First-principles data

Crystal	Space group	System	Functional	Remark	Theoretical smallest direct gap [eV]
Hf2N2S	P-3m1	-	GGA-PBEsol	-	1.873
HfSiO4	Pnc2	on the lattice of SiGeO4	DD-PBE0	-	7.619
ordered CaS0.25Se0.75	Cmmm, #65	-	HSE	-	3.080
SnMgTe2 (tin magnesium telluride)	P3m1, #156	-	r2SCAN+rVV10	doubtful: the gap is so narrow that the bands may be crossed or inverted	0.260
ordered Cd0.5Mg0.5S	Pmn21, #31	+2.4% uniaxial strain along [001]	r2SCANh	-	3.040
Cd3GeI8	R-3m, #166	+1% biaxial strain in the (0001) plane	HSE	-	3.147
ordered Sn0.5Ge0.5Se2	C2/m, #12	-0.75% biaxial strain in the (100) plane	BEEF-vdW	doubtful: the gap is so narrow that the bands may be crossed or inverted	0.328
CsLaTl2I6 (cesium lanthanum thallium iodide)	R3, #146	-	WC	-	2.715